Computed values

r2SCAN meta-GGA predicts that the 12 O atoms (those within 4 Å of the defect) at interstitial H (charge -1; as H on metal; nearest metals In at 1.9 Å, In at 1.9 Å, Ga at 2.7 Å, Zn at 3.0 Å and Zn at 3.0 Å) in In-Ga-Zn oxide (amorphous, 3:1:1 metal atomic ratio) (remark: not checked against measurements; a learned potential made the glass; usually not the lowest form at this charge; includes a lasting rearrangement of the glass; without the cell's charged background, about 0.2 eV higher per unit of positive charge) has an initial-state contribution to the mean oxygen 1s binding-energy shift from the same atoms in the absence of the defect of -0.06 eV. transition-state theory on rev-vdW-DF2//r2SCAN+rVV10 gives H2 adsorbed on a full inhibitor layer of bis(dimethylamino)dimethylsilane (bound by SiMe2(NMe2)2 → SiC4H12N* + C2H6N*; 1.1 per nm²) on clean TiN(100) (1.78 nm² supercell, gas pressure 10 Pa) (remark: r2SCAN+rVV10 missed its lab check on layers' densities and losses) a common logarithm of the fraction of sites occupied by the intact molecule at equilibrium at 250 °C, disregarding reactions of -10.7. PBE0-D3(BJ)//ωB97X-D3(BJ) gives the gas-phase dissociative electron attachment e⁻ + ZnMe(nBu) → ZnMe⁻ + nBu (remark: not checked against measurements) a thermochemical threshold at 0 K of 2.04 eV. r2SCAN meta-GGA predicts that an O atom (neighbours Ga at 1.90 Å (which has 4 O), Zn at 1.94 Å (4 O), Zn at 1.98 Å (3 O), Zn at 2.06 Å (4 O); 3.45 Å from the defect) at an O vacancy (charge 0; the missing O was bonded to 4 Zn; nearest metals Zn at 1.5 Å, Zn at 1.8 Å, Zn at 1.9 Å, Zn at 2.8 Å and Zn at 3.3 Å) in In-Ga-Zn oxide (amorphous, 1:1:4 metal atomic ratio) (remark: not checked against measurements; a learned potential made the glass; with the core hole its sign may differ) has an initial-state oxygen 1s core-electron binding energy minus its mean value in the film without defects of 0.17 eV and a defect-induced initial-state shift in the O 1s binding energy of the same atom of 0.53 eV.